1. (111) facet of CdF2, top Cd atom (originally bonded to 7 F) carrying 1 HCOO (the surface has 1 F fewer), 1.50 nm² supercell: r2SCAN+rVV10 (remark: a state may be metastable) atoms-in-molecules (AIM) Bader charge of Cd 1.51 e, summed ligand Bader charge -0.69 e, Δz(Cd), outward positive 0.00 Å, shortest bond length between the Cd atom and the surface 2.30 Å, number of bonds still linking the Cd atom to the surface 6
2. hexagonal lanthana [P-3m1], C at the O position, overall spin moment 1 μB when the defect charge is +3, 2 μB when it is +2, metastable arrangement when it is +3: DD-r2SCAN (remark: one charge is never the lowest (negative U); such barriers missed their lab check, and real ones can be far lower) height of the crossing point above the initial-state minimum in the configuration coordinate diagram, electron capture at q = +3 1.49 eV, electron capture barrier from Marcus theory (initial charge state +3) 1.22 eV
3. Au [Fm-3m], free-standing 1.19 nm thick (111) film, 5 atomic layers, with 6.8 H atoms/nm² adsorbed in an ordered layer on the top face, 300 K, current along [10-1]: r²SCAN (remark: not checked against measurements; the adsorbed layer is unstable against desorbing as molecules) conductance per unit width in the ballistic limit 9.93 G₀/nm, ballistic conductance per unit cross-sectional area 0.646 ×10¹⁵ S/m², (G_bal/A)/(G_bal/A)_bulk 0.716, σ/σ_bulk (same constant τ) 0.556, ballistic conductance normalized to the clean-film value in the same crystallographic direction 0.691
4. near-interface As vacancy at Al2O3 on As-terminated GaAs(001), 0.7 Å from interface 1 toward the GaAs bulk, top As-terminated (001) GaAs/Al2O3 boundary, bonds to 2 Al + 2 Ga: HSE06 (remark: one site in one model; includes a wider rearrangement of the stack; the defect moves or rebonds away from this site; this method missed its lab check; includes rebonding) vertical transition level relative to the valence band maximum of GaAs, q = 0 → -1 0.74 eV, E(q = -1, geometry of q = 0) − E(q = -1, relaxed geometry) 0.36 eV, vertical transition level relative to the valence band maximum of GaAs, q = -1 → 0 0.06 eV, E(q = 0, geometry of q = -1) − E(q = 0, relaxed geometry) 0.32 eV, ΔQ (0/-1) 5.2 amu^½ Å